Calculated properties

compound & symmetry & theory & remark & formation energy [eV per atom] \\
\hline
rhombohedral YCoF6 & R-3 & r²SCAN & - & -3.23 \\
trigonal CaCd5As4 & P-3m1 & r²SCAN & - & -0.43 \\
CaMnBr5Cl & P1 & LDA & doubtful: it includes the strain energy of another functional's geometry & -1.39 \\
monoclinic Cs2Li2SnO4 & C2/m & RPA@r2SCAN & - & -1.84 \\
rhombohedral WHfS2Se2 & R3m & RPA@r2SCAN & - & -1.04 \\
rhombohedral GeSbS3 & R-3 & LDA & doubtful: the reference from which the result counts may be unsound & -0.34 \\
TaVCN & P-3m1 & HSE & - & -0.61 \\
KMgN3O6 & R3 & LDA & doubtful: it includes the strain energy of another functional's geometry & -1.24 \\